First-principles data

DFT (r2SCAN) gives Fe₃Ge₂B in P6/mmm a crystallographic density Dx of 7.00 g/cm^3, an energy relative to competing phases of 175 meV per atom, an atomization energy per atom of 4.62 eV/atom and a Fermi-level density of states of 0.21 per eV per atom.

r²SCAN+rVV10 gives ordered PdSe₁.₅S₀.₅ in P2₁ a net magnetization of 0.00 μB/atom.

DFT (r2SCAN) predicts that KIO₃ in R3c has a formation energy per atom of -0.99 eV/atom. In the lab, KIO3 (P1) shows a formation enthalpy of -501.4 kJ/mol (298 K).

DFT (r2SCAN) predicts that MgTaO3F in Amm2 has a crystallographic density Dx of 6.58 g/cm^3, an energy relative to competing phases of 43 meV per atom and an atomization energy per atom of 6.44 eV/atom.